DFT results

wurtzite GaN with La on 8.33% of the cation sites, (0001) film at +1% biaxial strain, one quasi-random Ga44La4N48 cell, single domain by r²SCAN+rVV10 (remark: not checked against measurements) → piezoelectric stress coefficient e33 1.04 C/m², piezoelectric stress coefficient e31 -0.39 C/m², piezoelectric stress coefficient e15 -0.32 C/m², piezoelectric modulus e31,f of a laterally clamped film -0.71 C/m²
Hf₀.₅Zr₀.₅O₂ (polar orthorhombic Pca2₁) doped with Ga on 6.25% of the cation sublattice and charge-balanced by vacancies on 1.56% of O sites, single-domain (111) epitaxial film at -1% in-plane biaxial strain, single Hf₁₅Zr₁₅Ga₂O₆₃ SQS, 1 ∥ long axis, 3 ∥ polarization defined relative to the fluorite phase by DFT-PBEsol (remark: not checked against measurements) → piezoelectric stress coefficient e33 -1.56 C/m², piezoelectric stress coefficient e31 -1.21 C/m², piezoelectric stress coefficient e32 -1.81 C/m², piezoelectric stress coefficient e15 -0.23 C/m², piezoelectric stress coefficient e24 0.96 C/m²
lanthanum- and cerium-doped Pca2_1 ZrO₂ with the two dopants on 6.25% and 3.12% of the cation sites respectively and 1.56% of the O sites vacant for charge compensation, mechanically free, single Zr₂₉La₂CeO₆₃ SQS, monodomain, long axis as 1, polarization as 3, sign of P taken from the fluorite reference by r²SCAN+rVV10 (remark: not checked against measurements) → piezoelectric stress coefficient e33 -1.68 C/m², piezoelectric stress coefficient e31 -1.24 C/m², piezoelectric stress coefficient e32 -1.76 C/m², piezoelectric stress coefficient e15 -0.20 C/m², piezoelectric stress coefficient e24 0.73 C/m²
orthorhombic Pca2₁ Hf₀.₅Zr₀.₅O₂, single-domain (111) epitaxial film at -3% in-plane biaxial strain, single Hf₁₆Zr₁₆O₆₄ SQS, 1 ∥ long axis, 3 ∥ polarization defined relative to the fluorite phase by r²SCAN+rVV10 (remark: not checked against measurements) → piezoelectric stress coefficient e33 -2.35 C/m², piezoelectric stress coefficient e31 -1.15 C/m², piezoelectric stress coefficient e32 -1.92 C/m², piezoelectric stress coefficient e15 -0.12 C/m², piezoelectric stress coefficient e24 0.76 C/m²
Dy-doped wurtzite AlN with Dy on 4.17% of cation sites, zero pressure, one Al₄₆Dy₂N₄₈ SQS, single-domain state by r²SCAN+rVV10 (remark: not checked against measurements) → piezoelectric stress coefficient e33 1.56 C/m², piezoelectric stress coefficient e31 -0.61 C/m², piezoelectric stress coefficient e15 -0.34 C/m², piezoelectric modulus e31,f of a laterally clamped film -1.10 C/m²
HfO₂ (polar orthorhombic Pca2₁) doped with Ga on 18.8% of the cation sublattice and charge-balanced by vacancies on 4.69% of O sites, mechanically free, single Hf₂₆Ga₆O₆₁ SQS, monodomain, long axis as 1, polarization as 3, sign of P taken from the fluorite reference by r²SCAN+rVV10 (remark: not checked against measurements) → piezoelectric stress coefficient e33 -1.38 C/m², piezoelectric stress coefficient e31 -0.90 C/m², piezoelectric stress coefficient e32 -0.99 C/m², piezoelectric stress coefficient e15 -0.04 C/m², piezoelectric stress coefficient e24 0.46 C/m²
Nd-doped wurtzite AlN with Nd on 16.7% of cation sites, zero pressure, one Al₄₀Nd₈N₄₈ SQS, single-domain state by DFT (LDA) (remark: not checked against measurements) → piezoelectric stress coefficient e33 1.52 C/m², piezoelectric stress coefficient e31 -0.70 C/m², piezoelectric stress coefficient e15 -0.52 C/m², piezoelectric modulus e31,f of a laterally clamped film -1.28 C/m²
wurtzite Al₀.₆₇Sc₀.₃₃N doped with O (6.25% of anion sites), charge-compensated by cation vacancies (2.08% of cation sites), zero pressure, one Al₃₁Sc₁₆N₄₅O₃ SQS, single-domain state by r²SCAN+rVV10 (remark: not checked against measurements) → piezoelectric stress coefficient e33 2.38 C/m², piezoelectric stress coefficient e31 -0.67 C/m², piezoelectric stress coefficient e15 -0.24 C/m², piezoelectric modulus e31,f of a laterally clamped film -2.12 C/m²